Crystal & Case & Functional & Remark & NQCC C_Q for ¹⁷O [MHz] & EFG asymmetry parameter η \\
\hline
amorphous mixed oxide of indium, gallium and zinc in the atomic proportions 1:3:2 & O atom (bonded to 1 In and 2 Ga; 3.16 Å from the defect) at an O vacancy (charge +2; the missing O was bonded to 1 In, 1 Ga and 1 Zn; nearest metals In at 2.2 Å, Ga at 2.5 Å, Zn at 2.7 Å, Zn at 3.0 Å and Ga at 3.8 Å) & r²SCAN & such values missed their lab check; a learned potential made the glass; includes a lasting rearrangement of the glass & 5.56 & 0.49 \\